DFT results

According to SevenNet-0 (machine-learned potential), AgCo2GaTe4 (I-42m) (remark: not the ground state) has a bulk modulus B$_{0}$ of 50 GPa.

According to MACE-MPA-0 (machine-learned potential), FeRh$_{2}$Al$_{4}$ (I4/mmm) has a bulk modulus B$_{0}$ of 155 GPa.